{"formula": "CoTeBr", "sg": "Cm", "case": "neutral Co vacancy, 36-atom cell", "xc": "rVV10", "remark": "doubtful: it relaxed to a cell whose proportions differ from the given one's by over 8%", "total spin magnetic moment of the cell [μB]": 1, "highest spin moment of any atom [μB]": 0.239}
{"formula": "delafossite copper gallium oxide", "case": "Mn substitutional on Cu (Mn_Cu), 25% Mn", "xc": "GAM", "remark": "doubtful: the moment doesn't fit the electron count, so bands are partly filled on this k-mesh", "total spin magnetic moment of the cell [μB]": 4.128, "highest spin moment of any atom [μB]": 4.044}
{"formula": "SrZrGeO5", "sg": "C2/c", "case": "neutral Sr vacancy, 32-atom cell", "xc": "DFT (PBEsol)", "total spin magnetic moment of the cell [μB]": 2, "highest spin moment of any atom [μB]": 0.455}
{"formula": "AgNCO", "sg": "P21/m", "case": "As substituting for C, 1 in 8", "xc": "DFT-LDA", "total spin magnetic moment of the cell [μB]": 1, "highest spin moment of any atom [μB]": 0.243}
{"formula": "Mg2ScBiO6", "sg": "R3", "case": "Sn substitutional on Bi (Sn_Bi), 1 in 4", "xc": "DFT (r2SCAN)", "total spin magnetic moment of the cell [μB]": 1, "highest spin moment of any atom [μB]": 0.151}
{"formula": "juangodoyite Na2CuC2O6", "sg": "P21/c", "case": "Mg substituting for Na, 1 in 8", "xc": "DFT (r2SCAN)", "total spin magnetic moment of the cell [μB]": 3, "highest spin moment of any atom [μB]": 0.573}
{"formula": "SrLa2O4", "sg": "Fd-3m", "case": "P substituting for O, 1 in 16", "xc": "DFT (r2SCAN)", "total spin magnetic moment of the cell [μB]": 1}
{"formula": "Sr2ScO3Cl", "sg": "P4/nmm", "case": "neutral Cl vacancy, 28-atom cell", "xc": "DFT (r2SCAN)", "total spin magnetic moment of the cell [μB]": 1.001, "highest spin moment of any atom [μB]": 0.041}
{"formula": "SrAl2S4", "sg": "Cccm", "case": "neutral Sr-on-Al antisite, 28-atom cell", "xc": "DFT (PBEsol)", "remark": "doubtful", "total spin magnetic moment of the cell [μB]": 0.500, "highest spin moment of any atom [μB]": 0.153}
{"formula": "InGa2AlO6", "sg": "R-3", "case": "neutral Al vacancy (V_Al), 40-atom cell", "xc": "DFT (r2SCAN)", "total spin magnetic moment of the cell [μB]": 3, "highest spin moment of any atom [μB]": 0.315}
{"formula": "Ca2SiS4", "sg": "Fddd", "case": "Na substituting for Ca, 1 in 8", "xc": "MS0", "remark": "doubtful: the moment doesn't fit the electron count, so bands are partly filled on this k-mesh", "total spin magnetic moment of the cell [μB]": 0.876, "highest spin moment of any atom [μB]": 0.139}
{"formula": "CaInAlS4", "sg": "Cmcm", "case": "neutral Ca-on-In antisite (Ca_In), 28-atom cell", "xc": "rev-vdW-DF2", "remark": "doubtful", "total spin magnetic moment of the cell [μB]": 0.328, "highest spin moment of any atom [μB]": 0.085}
{"formula": "Y6TaNbO14", "sg": "C2/m", "case": "neutral Nb interstitial, 44-atom cell", "xc": "DFT (PBEsol)", "total spin magnetic moment of the cell [μB]": 1, "highest spin moment of any atom [μB]": 0.362}
{"formula": "LaAgO", "sg": "P4/nmm", "case": "Mn substitutional on Ag (Mn_Ag), 1 in 8", "xc": "DFT (PBEsol)", "remark": "doubtful: the moment doesn't fit the electron count, so bands are partly filled on this k-mesh", "total spin magnetic moment of the cell [μB]": 4.444, "highest spin moment of any atom [μB]": 4.173}
{"formula": "In3GaAl4P8", "sg": "P3m1", "case": "Si substitutional on Ga (Si_Ga), 1 in 4", "xc": "DFT (r2SCAN)", "remark": "doubtful: the moment doesn't fit the electron count, so bands are partly filled on this k-mesh", "total spin magnetic moment of the cell [μB]": 0.778, "highest spin moment of any atom [μB]": 0.089}
{"formula": "BaSrPt", "sg": "F-43m", "case": "Au substitutional on Pt (Au_Pt), 1 in 8", "xc": "DFT (PBEsol)", "remark": "doubtful", "total spin magnetic moment of the cell [μB]": 0.453, "highest spin moment of any atom [μB]": 0.017}
{"formula": "SbBO3", "case": "Zn substitutional on Sb (Zn_Sb) in a sheet, 1 in 6", "xc": "r2SCAN+D3(BJ)", "total spin magnetic moment of the cell [μB]": 1, "highest spin moment of any atom [μB]": 0.172}
{"formula": "MgCdSTe", "sg": "R3m", "case": "Ag substitutional on Cd (Ag_Cd) (next to 1 S and 3 Te), 1 in 8", "xc": "DFT (r2SCAN)", "remark": "doubtful: the moment doesn't fit the electron count, so bands are partly filled on this k-mesh", "total spin magnetic moment of the cell [μB]": 0.556, "highest spin moment of any atom [μB]": 0.101}
{"formula": "β-lutetium pyrosilicate", "case": "Ta substitutional on Lu (Ta_Lu), 1 in 6", "xc": "DFT (PBEsol)", "total spin magnetic moment of the cell [μB]": 2}
{"formula": "perovskite CuSeO3", "sg": "Pnma", "case": "Te substituting for Se, 12.5% Te", "xc": "mTASK", "total spin magnetic moment of the cell [μB]": 7.978, "highest spin moment of any atom [μB]": 0.692}
{"formula": "ruthenium(III) iodide", "sg": "P-31m", "case": "Sn substitutional on Ru (Sn_Ru), 1 in 6", "xc": "hybrid DFT (HSE06)", "total spin magnetic moment of the cell [μB]": 4, "highest spin moment of any atom [μB]": 1.299}
{"formula": "rutile titania", "case": "Re substitutional on Ti (Re_Ti), 1 in 16", "xc": "DFT (PBEsol)", "remark": "doubtful: the cell isn't fully relaxed", "total spin magnetic moment of the cell [μB]": 2.995, "highest spin moment of any atom [μB]": 1.224}
{"formula": "CuBiHfS4", "sg": "Imma", "case": "neutral Hf vacancy (V_Hf), 28-atom cell", "xc": "DFT (PBEsol)", "remark": "doubtful: the moment doesn't fit the electron count, so bands are partly filled on this k-mesh", "total spin magnetic moment of the cell [μB]": 0.834, "highest spin moment of any atom [μB]": 0.070}
{"formula": "GaAl7P8", "sg": "P3m1", "case": "neutral Al-on-P antisite (site 3 of 8), 48-atom cell", "xc": "DFT (PBEsol)", "remark": "doubtful", "total spin magnetic moment of the cell [μB]": 0.130, "highest spin moment of any atom [μB]": 0.021}
{"formula": "ordered W0.25Mo0.75", "sg": "Fm-3m", "case": "Fe substitutional on Mo (Fe_Mo) (next to 4 Mo and 4 W), 4.17% Fe", "xc": "DFT (r2SCAN)", "remark": "doubtful: the moment doesn't fit the electron count, so bands are partly filled on this k-mesh", "total spin magnetic moment of the cell [μB]": 3.047, "highest spin moment of any atom [μB]": 2.916}
{"formula": "YInSe2", "sg": "R3m", "case": "neutral In-on-Se antisite (In_Se) (3-fold site), 28-atom cell", "xc": "DFT (r2SCAN)", "remark": "doubtful", "total spin magnetic moment of the cell [μB]": 0.926}
{"formula": "Ru2Ge3", "sg": "P-4c2", "case": "Ti substitutional on Ru (Ti_Ru) (site 1 of 3), 1 in 16", "xc": "DFT (r2SCAN)", "total spin magnetic moment of the cell [μB]": 2.011, "highest spin moment of any atom [μB]": 0.721}
{"formula": "UWB4", "sg": "Cmmm", "case": "neutral U vacancy (V_U), 24-atom cell", "xc": "DFT (PBEsol)", "remark": "doubtful", "total spin magnetic moment of the cell [μB]": 1.64}
{"formula": "AlPS3Se", "sg": "P1", "case": "Cl substitutional on S (Cl_S) (site 2 of 3), 1 in 18", "xc": "r2SCAN+D3(BJ)-ATM", "total spin magnetic moment of the cell [μB]": 1, "highest spin moment of any atom [μB]": 0.254}
{"formula": "KTaO3", "sg": "Pm-3m", "case": "Ga substituting for Ta, 1 in 8", "xc": "LAK", "total spin magnetic moment of the cell [μB]": 1.999, "highest spin moment of any atom [μB]": 0.186}
{"formula": "LiLa2FeO6", "sg": "R-3", "case": "Cu substitutional on Fe (Cu_Fe), 1 in 4", "xc": "DFT (PBEsol)", "remark": "not the ground state", "total spin magnetic moment of the cell [μB]": 9, "highest spin moment of any atom [μB]": 2.225}
{"formula": "SiO2", "sg": "P21/c", "case": "B substituting for Si (site 3 of 4), 1 in 16", "xc": "DFT (r2SCAN)", "total spin magnetic moment of the cell [μB]": 1, "highest spin moment of any atom [μB]": 0.304}